Computed values

With PBEsol on r2SCAN+rVV10 geometries, we obtain for a free-standing ZrO2 slab (parent phase: tetragonal P42/nmc, orientation: (101), cation layers: 6) (indexed on a 3.6 × 3.6 × 5.2 Å cell, with 2 H2O taken up on each face, doped with 1 Ti for Zr per 45 Å² cell, dopants in the outermost cation layer) (remark: not checked against measurements) a solution energy (taking up rutile TiO2 and giving off monoclinic ZrO2) of -0.223 eV per Ti.